MgCo<sub>3</sub>Al<sub>2</sub>, (110)-oriented slab, about 8 Å thick, with thallium in place of the outermost aluminum by PBEsol → theoretical band gap 0.0 eV
NaLiMg4In2Se8 (Pm) by PET-OMAD-S (machine-learned potential) → bulk modulus 38 GPa
monoclinic Pt<sub>3</sub>Si, Bi<sub>Si</sub>, site fraction 1/8 by r2SCAN → lattice constant a 7.837 Å, lattice constant b 7.856 Å, lattice constant c 5.455 Å, mean distance from the doped site to its 6 nearest neighbours 2.691 Å, change in volume per atom 2.694 %
Mg4Pd2Ag3 (P-3m1) by HSE06 (remark: doubtful: it includes the strain energy of another functional's geometry) → formation energy -0.5 eV per atom
ScIn<sub>2</sub>N<sub>3</sub> (P-3m1, trigonal), Ti<sub>Sc</sub>, site fraction 1/4 by r2SCAN+D3(BJ) → substitution energy 1.8 eV
Cr<sub>3</sub>Rh<sub>4</sub>(100) slab (I4/mmm, tetragonal), film 3.9 angstroms in thickness by r2SCAN → surface energy 2.6 J/m²
Cd<sub>2</sub>Zn<sub>3</sub>SSe<sub>4</sub> (R3m, rhombohedral), neutral V<sub>Zn</sub> (site 1 of 3), pure-element reservoirs, 30-atom supercell by r2SCAN → formation energy 3.8 eV
Al<sub>5</sub>B<sub>2</sub>N<sub>7</sub> (R3m, rhombohedral), Si<sub>B</sub> (site 2 of 2), 25% Si doping by r2SCAN → lattice constant a 2.994 Å, lattice constant c 50.99 Å, mean distance from the doped site to its nearest neighbour 1.757 Å, change in volume per atom 2.945 %
Ga<sub>2</sub>V<sub>2</sub>O<sub>7</sub>(110) slab (C2/m, monoclinic), film 14.6 angstroms in thickness by HISS → net magnetic moment 0.2 μB per atom
α-Pt<sub>2</sub>Si by r2SCAN → bulk modulus 228 GPa
Bi<sub>2</sub>O<sub>3</sub> (Pbcn, orthorhombic) by r2SCAN+SOC → theoretical widest gap near the Fermi level 2.292 eV, theoretical gap between filled and empty levels 2.292 eV [observed: Bi2O3 (cubic): band gap = 2.9 eV (300 K, approximate)]
Hf<sub>2</sub>GaBi<sub>3</sub> (P-4m2, tetragonal) by PBEsol → density of states within about 0.4 eV of the Fermi level 0.445 states/eV per atom
Nb<sub>2</sub>Mn<sub>3</sub>Pt (P6<sub>3</sub>/mmc, hexagonal), Ni<sub>Pt</sub>, site fraction 1/6 by HSE06 → substitution energy 1.1 eV
Ca<sub>2</sub>BN<sub>2</sub>F(001) slab (Pnma, orthorhombic), film 9.9 angstroms in thickness by HISS → theoretical smallest direct gap 4.038 eV
CoAg2Cu3 (P-3m1), (11-20) surface, 8.0 Å film by PBEsol → work function 4.4 eV
B<sub>4</sub>P<sub>2</sub>AsSb (Pmm2, orthorhombic) by TM → theoretical widest gap near the Fermi level 0.570 eV, theoretical gap between filled and empty levels 0.570 eV
HfNiSi(10-11) slab (R-3m, rhombohedral), film 7.0 angstroms in thickness by HSE06 (remark: doubtful: it includes the strain energy of another functional's geometry) → surface energy 2.1 J/m²
Gd<sub>6</sub>AsO<sub>8</sub> (Cm, monoclinic), dopants close together by r2SCAN → net spin moment of the cell 84 μB, largest spin moment on one atom 6.936 μB
ScPdAuCu (I-4m2, tetragonal), Ni<sub>Pd</sub>, site fraction 1/8 by HSE06 → substitution energy 1.1 eV
Sr<sub>2</sub>Au<sub>3</sub>Al<sub>6</sub> (P31m, trigonal), La<sub>Sr</sub>, site fraction 1/6 by r2SCAN-L (remark: doubtful: it includes the strain energy of another functional's geometry) → substitution energy -0.6 eV
A-site-ordered perovskite NaCu<sub>3</sub>V<sub>4</sub>O<sub>12</sub>, Zn<sub>Cu</sub>, site fraction 1/6 by PBEsol → substitution energy -1.4 eV
Ag<sub>5</sub>Al<sub>3</sub>, (100)-oriented slab, t<sub>film</sub> ≈ 9 Å, surface ∥ parent {103}_tet by rMS-RPBEl → work function 4.1 eV
TaPtS<sub>2</sub>Se<sub>2</sub> (Cm, monoclinic), isolated sheet, 2 layers thick by rVV10 (remark: doubtful) → work function 4.9 eV
B<sub>4</sub>As<sub>3</sub>P (P6<sub>3</sub>mc, hexagonal) by PET-MAD-S 1.6 (machine-learned potential) → formation energy -0.2 eV per atom
Mg<sub>3</sub>SSe<sub>2</sub>(100) slab (Immm, orthorhombic), film 9.5 angstroms in thickness by PET-OMat-S (machine-learned potential) → surface energy 0.8 J/m²
Pd2SnSe3 (P-3), neutral Se vacancy, 36-atom cell by LDA → density of states within about 0.4 eV of the Fermi level 0.462 states/eV per atom
CrIr (Pmma) by PBEsol → lattice constant a 4.169 Å, lattice constant b 2.660 Å, lattice constant c 4.565 Å, density 16.02 g/cm³, mean distance to the nearest neighbour 2.562 Å, shortest distance between two atoms 2.560 Å
Mg15Bi (P-6m2), neutral Mg vacancy (site 4 of 5), 32-atom cell, Bi-rich by HSE06 (remark: doubtful: it includes the strain energy of another functional's geometry) → formation energy 0.5 eV
Zr<sub>2</sub>AgIn (P4/mmm, tetragonal), neutral O<sub>i</sub>, pure-element reservoirs, 32-atom supercell by mBEEF (remark: doubtful: it includes the strain energy of another functional's geometry) → formation energy -3.6 eV
Nb<sub>2</sub>C (P-3m1, trigonal), Ru<sub>Nb</sub>, site fraction 1/18 by r2SCAN → lattice constant a 3.125 Å, lattice constant c 4.944 Å, mean distance from the doped site to its 3 nearest neighbours 2.152 Å, change in volume per atom -1.247 %
Hf<sub>3</sub>Rh<sub>4</sub>In (R-3m, rhombohedral), neutral Hf<sub>Rh</sub> (8-fold site), cell size N<sub>atoms</sub> = 32 by AM05 → density of states within about 0.4 eV of the Fermi level 0.739 states/eV per atom
Ti6Pt7Al16 (Fm-3m), Nb substituting for Ti, 1 in 6 by r2SCAN → substitution energy 0.4 eV